Simulation summary

According to PBEsol, Sr2MgWO6 (strontium magnesium tungstate) (P4/mcc, #124) has a ΔH_f of -2.8 eV per atom.

According to PBEsol, CaSnPb2 (P4/mmm, #123) (remark: doubtful) has an average v_F of 5.670 10⁵ m/s.